DFT results

W_Hf near the a-HfO2/monolayer WS2 interface, a-HfO2 side, 2.2 Å from interface 1, site with 7 O nearest neighbors | r2SCAN+rVV10 (remark: one site in one model; not converged with the cell's size; its depth differs with its charge; the same calculation in HSE06 missed its lab check) | thermodynamic charge transition level ε(+2/+1) relative to the valence band maximum of monolayer WS2 1.57 eV